Calculated properties

Q: What does r2SCAN+U shifted to the HSE06 gap give for SrMnTeO6 (space group P312)?
A: The refractive index for 589 nm light polarised normal to the c axis is 2.08 and the n_c(589 nm) is 1.93.

Task: estimate the r²SCAN result for NdMg12 (space group I4/mmm).
Answer: ħω_p (intraband, unscreened) 4.29 eV, minimum Drude plasma frequency over polarization directions 3.59 eV, lowest plasmon frequency 11.02 eV, −ε′/ε″ (633 nm) 1.1, α_s (opaque sample) 24 % and daylight transmittance of a 10 nm film 17 %

Q: What does r2SCAN+rVV10 give for KCrAs2OSe6 (space group C2)?
A: The electron effective mass m_n* (density of states) is 1.3 m₀, the electron effective density of states (Nc) at 300 K is 3.7e+19 per cm³, the energy offset of the next same-spin conduction band is 0.07 eV, the effective mass (holes) is 3.3 m₀, the density of states effective mass of holes is 3.4 m₀ and the N_v at 300 K is 1.6e+20 per cm³.

Q: What does r²SCAN give for Sr5Ga2Sn (space group I4/mcm)?
A: The ρλ product along the least favorable axis is 124 ×10⁻¹⁶ Ω m² and the degree of spin polarization of the current is 11 %.